Simulation summary

monoclinic K4Co(PO4)2 in C2/m, no. 12
functional: r2SCAN+U shifted to the HSE06 gap
threshold energy for direct absorption of 1 per micrometer: 5.02 eV
theoretical absorption threshold measured from the band-gap energy: 0.40 eV
threshold energy for direct absorption of 10 per micrometer: 6.34 eV
direct contribution to the absorption coefficient at 589 nm: 0.00 per μm
ideal solar conversion efficiency of a 0.5 micron thick PV cell without phonon-assisted absorption: 0.0 %

RaPb3Se4 in Cmmm
functional: hybrid DFT (HSE06)
theoretical minimum vertical gap between the valence and conduction bands: 1.30 eV
theoretical E_g (with SOC): 0.55 eV
theoretical minimum direct band gap with spin-orbit coupling: 0.55 eV

WFe2Pt in P4/mmm
functional: DFT (r2SCAN)
average on-site plus induced spin moment μ_s per Fe: 1.92 Bohr magnetons

cubic Ti3Te in Pm-3m, no. 221
functional: DFT (r2SCAN)
plasma energy: 2.91 eV
RMS Fermi velocity: 2.56 ×10⁵ m/s
ρ·λ: 15.9 ×10⁻¹⁶ Ω m²

VMoSi4 in C2/m
functional: DFT (r2SCAN)
remark: metallic, and in good metals electrons carry most of the heat
κ_e (Wiedemann–Franz, 300 K): 41 W m-1 K-1
Pugh ratio (K/G): 1.23
longitudinal wave speed c_L: 8.74 km/s
shear wave velocity: 5.46 km/s
Debye-averaged speed of sound: 6.02 km/s
T_D: 762 K
minimum lattice contribution to the thermal conductivity: 2.0 W m-1 K-1

cubic NbV2Ru in Fm-3m, no. 225
functional: DFT (r2SCAN)
niobium 4d density of states at the Fermi energy per eV per niobium atom: 0.46
vanadium 3d density of states at the Fermi energy per eV per vanadium atom: 0.45
ruthenium 4d density of states at the Fermi energy per eV per ruthenium atom: 0.33

triclinic C16H14N4O2S in P-1, no. 2
functional: r2SCAN+rVV10
Bader volume averaged over C sites: 10.0 Å³
Bader volume averaged over H sites: 6.4 Å³
Bader volume averaged over O sites: 18.2 Å³
Bader volume averaged over N sites: 12.1 Å³
Bader volume averaged over S sites: 5.6 Å³

SrFe2(PO4)2·2H2O in C2/m
functional: r2SCAN+U
density-of-states mass of conduction electrons: 10 m_0
N_c at 300 K: 7.9e+20 cm⁻³
energy of the next same-spin conduction band above the lowest conduction band: 0.00 eV
hole effective mass m_h*: 41 m_0
hole DOS mass m_dh: 18 m_0
N_v at 300 K: 2e+21 cm⁻³

tetragonal LaNiP in I41md, no. 109
functional: DFT (r2SCAN)
La-site V_zz: -5.82 ×10²¹ V/m²
lanthanum electric field gradient (EFG) asymmetry parameter: 0.21
magnitude of the La quadrupole coupling constant: 29.0 MHz
highest La NQR frequency: 6.18 MHz
Ni-site V_zz: 9.81 ×10²¹ V/m²
nickel electric field gradient (EFG) asymmetry parameter: 0.03

monoclinic EuSnS2 in P21/c, no. 14
functional: r2SCAN+rVV10
magnetic moment per atom: 1.75 μB per atom

Sc2W3Si4 in Pnma
functional: DFT (r2SCAN)
Bader volume averaged over Sc sites: 10.5 Å³
Bader volume averaged over W sites: 17.2 Å³
Bader volume averaged over Si sites: 16.7 Å³

rhombohedral V3W3Al2 in R32, no. 155
functional: DFT (r2SCAN)
nearest-neighbour V–W distance: 2.44 Å
nearest-neighbour V–Al distance: 2.71 Å

trigonal CoAuSb2 in P-3m1, no. 164
functional: DFT (r2SCAN)
11 component of the elastic stiffness tensor in Voigt notation: 151 GPa
12 component of the elastic stiffness tensor in Voigt notation: 79.3 GPa
13 component of the elastic stiffness tensor in Voigt notation: 58.7 GPa
33 component of the elastic stiffness tensor in Voigt notation: 178 GPa
44 component of the elastic stiffness tensor in Voigt notation: 19.8 GPa
14 component of the elastic stiffness tensor in Voigt notation: 10.1 GPa

orthorhombic YP5O14 in Pnma, no. 62
functional: DFT (r2SCAN)
electron effective mass along [010]: 0.52 m_0
electron effective mass along the c axis: 0.58 m_0
electron effective mass m_e* along the a direction: 0.60 m_0

hexagonal Ba3Ca3As2P4 in P-62m, no. 189
functional: r2SCAN+rVV10 shifted to the HSE06 gap
theoretical absorption threshold measured from the band-gap energy: 1.03 eV
threshold energy for direct absorption of 10 per micrometer: 2.11 eV
direct contribution to the absorption coefficient at 589 nm: 9.7 per μm
ideal solar conversion efficiency of a 0.5 micron thick PV cell without phonon-assisted absorption: 9.4 %

CoRh6Ga in C2/m
functional: DFT (r2SCAN)
Rh–Rh nearest-neighbor distance: 2.63 Å
nearest-neighbour Co–Rh distance: 2.65 Å
nearest-neighbour Rh–Ga distance: 2.67 Å